Simulation summary

crystal  space group  theory  result
Mn2Pd6Cu  P42/mnm  r2SCAN meta-GGA  3d-projected local density of states at the Fermi level per eV per manganese atom 0.11; 4d-projected local density of states at the Fermi level per eV per palladium atom 0.30; 3d-projected local density of states at the Fermi level per eV per copper atom 0.090
Ti3Ni12Zn  P4/mmm  r2SCAN meta-GGA  3d-projected local density of states at the Fermi level per eV per titanium atom 0.17; 3d-projected local density of states at the Fermi level per eV per nickel atom 0.35; 3d-projected local density of states at the Fermi level per eV per zinc atom 0.011
Y2Rh3ZnGa4  P-4m2  r2SCAN meta-GGA  4d-projected local density of states at the Fermi level per eV per yttrium atom 0.67; 4d-projected local density of states at the Fermi level per eV per rhodium atom 0.59; 3d-projected local density of states at the Fermi level per eV per zinc atom 0.024; 4s-projected local density of states at the Fermi level per eV per gallium atom 0.047; 4p-projected local density of states at the Fermi level per eV per gallium atom 0.47
Y4GaSbTe2  P2/m  r²SCAN+rVV10  4d-projected local density of states at the Fermi level per eV per yttrium atom 0.33; 4s-projected local density of states at the Fermi level per eV per gallium atom 0.001; 4p-projected local density of states at the Fermi level per eV per gallium atom 0.47; 5s-projected local density of states at the Fermi level per eV per antimony atom 0.001; 5p-projected local density of states at the Fermi level per eV per antimony atom 0.060; 5s-projected local density of states at the Fermi level per eV per tellurium atom 0.001
NiRh5S8  F-43m  r2SCAN meta-GGA  3d-projected local density of states at the Fermi level per eV per nickel atom 0.89; 4d-projected local density of states at the Fermi level per eV per rhodium atom 0.84; 3p-projected local density of states at the Fermi level per eV per sulfur atom 0.44
YRhIrIn  F-43m  r2SCAN meta-GGA  4d-projected local density of states at the Fermi level per eV per yttrium atom 0.14; 4d-projected local density of states at the Fermi level per eV per rhodium atom 0.39; 5d-projected local density of states at the Fermi level per eV per iridium atom 0.17; 5s-projected local density of states at the Fermi level per eV per indium atom 0.009; 5p-projected local density of states at the Fermi level per eV per indium atom 0.16
GdPd  Cmcm  r2SCAN meta-GGA  5d-projected local density of states at the Fermi level per eV per gadolinium atom 0.86; 4f-projected local density of states at the Fermi level per eV per gadolinium atom 0.039; 4d-projected local density of states at the Fermi level per eV per palladium atom 0.099
Sc6As2Se3S  C2/m  r2SCAN meta-GGA  3d-projected local density of states at the Fermi level per eV per scandium atom 0.74; 4s-projected local density of states at the Fermi level per eV per arsenic atom 0.004; 4p-projected local density of states at the Fermi level per eV per arsenic atom 0.051; 4p-projected local density of states at the Fermi level per eV per selenium atom 0.060; 3p-projected local density of states at the Fermi level per eV per sulfur atom 0.032
Cu5ZnIn2  P4/mmm  r2SCAN meta-GGA  3d-projected local density of states at the Fermi level per eV per copper atom 0.069; 3d-projected local density of states at the Fermi level per eV per zinc atom 0.007; 5s-projected local density of states at the Fermi level per eV per indium atom 0.061; 5p-projected local density of states at the Fermi level per eV per indium atom 0.37
HfZn11Al  C2/m  r2SCAN meta-GGA  5d-projected local density of states at the Fermi level per eV per hafnium atom 0.97; 3d-projected local density of states at the Fermi level per eV per zinc atom 0.006; 3p-projected local density of states at the Fermi level per eV per aluminum atom 0.19
FeRh2Ir  Cm  r2SCAN meta-GGA  3d-projected local density of states at the Fermi level per eV per iron atom 0.61; 4d-projected local density of states at the Fermi level per eV per rhodium atom 0.84; 5d-projected local density of states at the Fermi level per eV per iridium atom 0.81
Mg2CrRh3  Cmmm  r2SCAN meta-GGA  3d-projected local density of states at the Fermi level per eV per chromium atom 0.47; 4d-projected local density of states at the Fermi level per eV per rhodium atom 0.36
YPdIn  P-62m  r2SCAN meta-GGA  4d-projected local density of states at the Fermi level per eV per yttrium atom 1.09; 4d-projected local density of states at the Fermi level per eV per palladium atom 0.18; 5s-projected local density of states at the Fermi level per eV per indium atom 0.027; 5p-projected local density of states at the Fermi level per eV per indium atom 0.77
TlCr2Cl6  P21/m  r²SCAN+U+rVV10  6s-projected local density of states at the Fermi level per eV per thallium atom 0.020; 6p-projected local density of states at the Fermi level per eV per thallium atom 0.057; 3d-projected local density of states at the Fermi level per eV per chromium atom 0.82; 3p-projected local density of states at the Fermi level per eV per chlorine atom 0.13
FeNi14Ru  Amm2  r2SCAN meta-GGA  3d-projected local density of states at the Fermi level per eV per iron atom 0.46; 3d-projected local density of states at the Fermi level per eV per nickel atom 0.99; 4d-projected local density of states at the Fermi level per eV per ruthenium atom 0.84
ZrInAl2  P4/mmm  r2SCAN meta-GGA  4d-projected local density of states at the Fermi level per eV per zirconium atom 0.97; 5s-projected local density of states at the Fermi level per eV per indium atom 0.056; 5p-projected local density of states at the Fermi level per eV per indium atom 0.27; 3p-projected local density of states at the Fermi level per eV per aluminum atom 0.20
Ba6Au3Br2  C2/m  r2SCAN meta-GGA  5d-projected local density of states at the Fermi level per eV per barium atom 0.69; 5d-projected local density of states at the Fermi level per eV per gold atom 0.014; 4p-projected local density of states at the Fermi level per eV per bromine atom 0.037
Ag4GaSn  Imma  r2SCAN meta-GGA  4d-projected local density of states at the Fermi level per eV per silver atom 0.053; 4s-projected local density of states at the Fermi level per eV per gallium atom 0.084; 4p-projected local density of states at the Fermi level per eV per gallium atom 0.50; 5s-projected local density of states at the Fermi level per eV per tin atom 0.080; 5p-projected local density of states at the Fermi level per eV per tin atom 0.49
CePt5  P6/mmm  r2SCAN meta-GGA  5d-projected local density of states at the Fermi level per eV per cerium atom 0.22; 4f-projected local density of states at the Fermi level per eV per cerium atom 2.42; 5d-projected local density of states at the Fermi level per eV per platinum atom 0.54
SrYAu  P4/nmm  r2SCAN meta-GGA  4d-projected local density of states at the Fermi level per eV per strontium atom 1.20; 4d-projected local density of states at the Fermi level per eV per yttrium atom 1.70; 5d-projected local density of states at the Fermi level per eV per gold atom 0.072
Y4AsTeSe2  P2/m  r²SCAN+rVV10  4d-projected local density of states at the Fermi level per eV per yttrium atom 0.65; 4s-projected local density of states at the Fermi level per eV per arsenic atom 0.005; 4p-projected local density of states at the Fermi level per eV per arsenic atom 0.065; 5s-projected local density of states at the Fermi level per eV per tellurium atom 0.003; 5p-projected local density of states at the Fermi level per eV per tellurium atom 0.081; 4p-projected local density of states at the Fermi level per eV per selenium atom 0.061
Ba2PdAgAl6  R-3m  r2SCAN meta-GGA  5d-projected local density of states at the Fermi level per eV per barium atom 0.29; 4d-projected local density of states at the Fermi level per eV per palladium atom 0.082; 4d-projected local density of states at the Fermi level per eV per silver atom 0.060; 3p-projected local density of states at the Fermi level per eV per aluminum atom 0.19
Cs3Cu2MnCl8  P21/m  r²SCAN+U+rVV10  3d-projected local density of states at the Fermi level per eV per copper atom 1.31; 3d-projected local density of states at the Fermi level per eV per manganese atom 0.13; 3p-projected local density of states at the Fermi level per eV per chlorine atom 0.18
Y2InN  P63/mmc  r2SCAN meta-GGA  4d-projected local density of states at the Fermi level per eV per yttrium atom 0.81; 5s-projected local density of states at the Fermi level per eV per indium atom 0.038; 5p-projected local density of states at the Fermi level per eV per indium atom 0.37; 2p-projected local density of states at the Fermi level per eV per nitrogen atom 0.037
Ba6ON2F3  C2/m  r2SCAN meta-GGA  5d-projected local density of states at the Fermi level per eV per barium atom 0.39; 2p-projected local density of states at the Fermi level per eV per oxygen atom 0.008; 2p-projected local density of states at the Fermi level per eV per nitrogen atom 0.015; 2p-projected local density of states at the Fermi level per eV per fluorine atom 0.008
ordered Y3In0.75Al0.25  P4/mmm  r2SCAN meta-GGA  4d-projected local density of states at the Fermi level per eV per yttrium atom 0.80; 5s-projected local density of states at the Fermi level per eV per indium atom 0.005; 5p-projected local density of states at the Fermi level per eV per indium atom 0.18; 3p-projected local density of states at the Fermi level per eV per aluminum atom 0.19
Cu3GeSe2S2  C2  r2SCAN meta-GGA  3d-projected local density of states at the Fermi level per eV per copper atom 0.64; 4s-projected local density of states at the Fermi level per eV per germanium atom 0.011; 4p-projected local density of states at the Fermi level per eV per germanium atom 0.044; 4p-projected local density of states at the Fermi level per eV per selenium atom 0.69; 3p-projected local density of states at the Fermi level per eV per sulfur atom 0.50
AuSbAs2  C2/m  r2SCAN meta-GGA  5d-projected local density of states at the Fermi level per eV per gold atom 0.12; 5s-projected local density of states at the Fermi level per eV per antimony atom 0.040; 5p-projected local density of states at the Fermi level per eV per antimony atom 0.48; 4s-projected local density of states at the Fermi level per eV per arsenic atom 0.030; 4p-projected local density of states at the Fermi level per eV per arsenic atom 0.16
Ba5Pd6  Cmmm  r2SCAN meta-GGA  5d-projected local density of states at the Fermi level per eV per barium atom 0.15; 4d-projected local density of states at the Fermi level per eV per palladium atom 0.069
Li2Pd3Ge  P-3m1  r2SCAN meta-GGA  4d-projected local density of states at the Fermi level per eV per palladium atom 0.50; 4s-projected local density of states at the Fermi level per eV per germanium atom 0.074; 4p-projected local density of states at the Fermi level per eV per germanium atom 0.88
MoCr2MnAl2  P4mm  r2SCAN meta-GGA  4d-projected local density of states at the Fermi level per eV per molybdenum atom 0.94; 3d-projected local density of states at the Fermi level per eV per chromium atom 0.38; 3d-projected local density of states at the Fermi level per eV per manganese atom 0.57; 3p-projected local density of states at the Fermi level per eV per aluminum atom 0.12
Y2RhZn6  P-3m1  r2SCAN meta-GGA  4d-projected local density of states at the Fermi level per eV per yttrium atom 1.17; 4d-projected local density of states at the Fermi level per eV per rhodium atom 0.58; 3d-projected local density of states at the Fermi level per eV per zinc atom 0.012